Calculated properties

We ran r²SCAN on the nearest metal to an H on metal at an O vacancy holding one H (charge +1) in a-InGaZnO₄ at a low density of 5.53 g/cm³ (remark: such values missed their lab check; a learned potential made the glass; some sites include a lasting rearrangement of the glass) and found that its ⁷¹Ga nuclear quadrupole coupling constant C_Q (largest absolute value, 14 sites with Ga in that position) is 30.2 MHz, its 1σ dispersion of the absolute quadrupole coupling constant C_Q of gallium-71 over 14 sites occupied by gallium is 6.6 MHz, its size of the quadrupole coupling C_Q of ⁷¹Ga (mean over the 11 sites where it's bonded to 3 O and 1 H) is 17.5 MHz and its size of the quadrupole coupling C_Q of ⁷¹Ga (mean over the 3 sites where it's bonded to 4 O and 1 H) is 17.4 MHz.